Calculated properties

| Crystal | Symmetry | Case | Functional | Result |
|---|---|---|---|---|
| B2 MgSc | Pm-3m | - | PBEsol | phonon-limited resistivity at 300 K 27 μΩ cm |
| ordered Sc0.5In0.5N | P4/mmm, No. 123 | - | PBE | shear modulus (Hill average) 111.6 GPa; Young's modulus (Hill average) 276.9 GPa; highest zone-centre vibration of the computed cell 493.1 cm⁻¹; Poisson's ratio (Hill average) 0.240; longitudinal speed of sound in a polycrystal 7.173 km/s; transverse speed of sound in a polycrystal 4.193 km/s |
| MgCuBi | F-43m, No. 216 | on the lattice of MgCuSn | LDA | lowest optical phonon at the zone centre (negative if imaginary) 176.7 cm⁻¹ |
| PtAu | P4/mmm, No. 123 | - | PBE | resistivity times mean free path, ρλ (in the basal plane) 6.816 10⁻¹⁶ Ω m²; resistivity times mean free path, ρλ (along c) 8.842 10⁻¹⁶ Ω m²; shear modulus (Hill average) 35.10 GPa; Young's modulus (Hill average) 99.29 GPa; elastic constant C11 269.9 GPa; elastic constant C12 146.7 GPa |